First-principles data

DFT (r2SCAN) run on Cr₃GaN (P-4m2, No. 115), wavelength: 633, thickness: 10 finished: smallest principal value of ħω_p = 1.57 eV, Ep,mid/Ep,max of the three principal plasma energies = 1, reflectance R at λ = 633 nm = 46 %, plasmonic quality factor −ε1/ε2 at 633 nm = 0.00, color coordinate L* = 73, CIELAB red–green component = 3